Simulation summary

one HF molecule on free-standing graphene with a divacancy whose 4 rim atoms are replaced by O
functional: RPBE-D3(0) on r²SCAN+rVV10 geometries
remark: r2SCAN+rVV10 missed its lab check on the few such cases measured
physical adsorption energy (negative = energetically favorable): -0.280 eV

2×2-reconstructed InP(001) covered with adsorbed hydrogen, reaction As4(g) → As4* (adsorption of a growth species), one H on each dimer, 1.39 nm² cell
functional: RPBE//r²SCAN+rVV10
remark: not checked against measurements
adsorption energy (negative if bound): 0.30 eV

AlMe2Cl adsorbed on bare tetragonal SrTiO3(001), TiO2-ended, undissociated, 0.83 molecules/nm²
functional: RPBE-D3//r²SCAN+rVV10
remark: not checked against measurements; partly dissociated, with a bond stretched by over 18%; the real surface's reconstruction is left out; at best metastable, as a reacted form is lower in r2SCAN+rVV10
adsorption energy relative to half a free dimethylaluminium chloride molecule, [AlMe2Cl]2: -1.73 eV

AlMe2Cl adsorbed on Si0.5Ge0.5(100)-(2×1), with one H on each dimer atom, undissociated, 0.82 molecules/nm²
functional: r²SCAN+rVV10 in VASP
remark: not checked against measurements; one random arrangement of the alloy
adsorption energy relative to half a free dimethylaluminium chloride molecule, [AlMe2Cl]2: 0.05 eV

C/NiAl(110) (Al–Ni-terminated surface), C areal density 1.4 nm⁻², minimum-energy site
functional: BEEF-vdW on rescaled rev-vdW-DF2 geometries
remark: the same calculation in rev-vdW-DF2 missed its lab check on pure metals
energy change for decomposition of gaseous CH4 into adsorbed C and 2 H2(g) (negative if energy is released): 2.26 eV

AlMe2Cl adsorbed on Pt(111), with a quarter layer of O in fcc hollows (2×2), undissociated, 0.94 molecules/nm²
functional: r²SCAN+rVV10
remark: not checked against measurements; at best metastable, as a reacted form is lower in r2SCAN+rVV10
adsorption energy relative to half a free dimethylaluminium chloride molecule, [AlMe2Cl]2: -1.22 eV

AlCl3(ads) on bare monoclinic-phase HfO2(001), undissociated, 0.95 molecules/nm²
functional: RPBE-D3//r²SCAN+rVV10
remark: not checked against measurements; the surface is metastable, as it has a lower form; at best metastable, as a reacted form is lower in r2SCAN+rVV10
adsorption energy per half Al2Cl6 molecule consumed, free Al2Cl6 as reference: -1.98 eV

Al(CH3)2Cl/Cu(110) (clean surface), undissociated, 0.93 molecules/nm²
functional: vdW-DF2
remark: the same calculation in r2SCAN+rVV10 missed its lab check
adsorption energy relative to half a free dimethylaluminium chloride molecule, [AlMe2Cl]2: -0.21 eV

atomic Cl on the Si-terminated C54-TiSi2(111) surface, axes a < b < c, 1.5 Cl atoms/nm², most stable site
functional: rev-vdW-DF2
remark: this method missed its lab check on pure metals; the clean surface is partly reconstructed
adsorption energy (Cl taken from gaseous HCl minus ½ H2, negative if exothermic): -1.04 eV

AlMe3 adsorbed on α-quartz SiO2(0001) with 9.7 F per nm², coverage 0.70 per nm², intact
functional: ωB97M-V//r²SCAN+rVV10
remark: not checked against measurements; at best metastable, as a reacted form is lower in r2SCAN+rVV10
binding energy relative to ½ Al2Me6(g) (negative = more stable than the free dimer): 0.03 eV

AlCl3/Ge(100)-(2×1) with SH and H on opposite ends of each dimer and every SH on the same side of the row, undissociated, 0.78 molecules/nm²
functional: HSE06-D3//r²SCAN+rVV10
remark: not checked against measurements
adsorption energy per half Al2Cl6 molecule consumed, free Al2Cl6 as reference: -0.78 eV

N/Al3Ta(110) (Al-terminated surface), N areal density 1.4 nm⁻², minimum-energy site
functional: RPBE on rescaled rev-vdW-DF2 geometries
remark: the same calculation in rev-vdW-DF2 missed its lab check on pure metals
energy change on dissociating gaseous NH3 into one N adatom and 3/2 H2(g) (negative if energy is released): 0.35 eV

AlMe2Cl adsorbed on bare monoclinic WO3(001), undissociated, 0.92 molecules/nm²
functional: HSE06-D3//r²SCAN+rVV10
remark: not checked against measurements; at best metastable, as a reacted form is lower in r2SCAN+rVV10
adsorption energy relative to half a free dimethylaluminium chloride molecule, [AlMe2Cl]2: -0.87 eV

BH3 on unpassivated, bare W(110), undissociated, 0.88 molecules/nm²
functional: r²SCAN+rVV10
remark: this method missed its lab check
adsorption energy per half B2H6 molecule consumed, free B2H6 as reference: -2.36 eV

one Ne atom on free-standing graphene with a divacancy whose 4 rim atoms are replaced by O
functional: RPBE-D3(0) on r²SCAN+rVV10 geometries
remark: r2SCAN+rVV10 missed its lab check on the few such cases measured
physical adsorption energy (negative = energetically favorable): -0.036 eV

AlCl3 adsorbed on Si(100)-(2×1), with one Cl on each dimer atom, coverage 0.85 per nm², intact
functional: ωB97M-V//r²SCAN+rVV10
remark: not checked against measurements
adsorption energy per half Al2Cl6 molecule consumed, free Al2Cl6 as reference: 0.18 eV